Calculated properties

Q: What does LDA give for Cd2Hg8Se3S5Te2 (C2) (remark: doubtful: it includes the strain energy of another functional's geometry)?
A: The mixing energy relative to CdHg4Se4Te and CdHg4S4Te in the I-4m2 structure is 8.276 meV atom⁻¹.

Q: What does r²SCAN give for the Y2NiIn (1 1 0) surface (P4/mmm) (t_film = 9.6 Å) (remark: doubtful)?
A: The density of electronic states g(E) within roughly 0.2 eV on either side of the Fermi level is 0.589 states/eV per atom.

Q: What does HSE06 give for the (001) surface of Rh4InSn6 (I-42m) (4.8 Å film)?
A: The computed band gap is 0.0 eV.

Q: What does MACE-MPA-0 (machine-learned potential) give for a neutral La_K center in KLaTi2O6 (Imm2) (vs. pure elements, 40 atoms/cell)?
A: The energy of formation is -4.0 eV.

Q: What does HSE06 give for a Ga_Sn center in SnPSe3 (P2_1/c) (1 of 8 replaced)?
A: The energy of substitution is 1.0 eV.

Q: What does TM give for the (11-20) surface of HgP2 (P63/mmc) (9.9 Å film) (remark: doubtful: it includes the strain energy of another functional's geometry)?
A: The surface energy is 0.8 J/m^2.

Q: What does r²SCAN+D3(BJ) give for AgAuP2O4 (Pm)?
A: The V/N is 15 Å3/atom.

Q: What does PBEsol give for an In_Ga center (next to 2 N) in Ga3NAs2 (C222_1) (1 of 12 replaced) (remark: doubtful: it relaxed to a cell whose proportions differ from the given one's by over 8%)?
A: The energy of substitution is 0.5 eV.

Q: What does rVV10+SOC give for 2H-TaSe2 (P63/mmc)?
A: The density of electronic states g(E) within roughly 0.4 eV on either side of the Fermi level is 0.655 states/eV per atom.

Q: What does HSE06 give for the Cs2AgFeCl6 double perovskite (1 1 0) surface (t_film = 7.1 Å) (remark: not the ground state)?
A: The surface energy is 0.2 J/m^2.

Q: What does PBEsol give for the MnFe2Ni3 (1 0 0) surface (C2/m) (t_film = 14.9 Å) (remark: doubtful)?
A: The density of electronic states g(E) within roughly 0.2 eV on either side of the Fermi level is 1.361 states/eV per atom, the spin polarization P close to the Fermi level is -29.03 % and the largest local magnetic moment (spin contribution) is 2.774 Bohr magnetons.

Task: estimate the HSE06 result for a neutral V_Sc center (11-fold site) in Sc2Pd3Sn2 (R3m) (vs. pure elements, 28 atoms/cell) (remark: doubtful: it includes the strain energy of another functional's geometry).
Answer: energy of formation 3.4 eV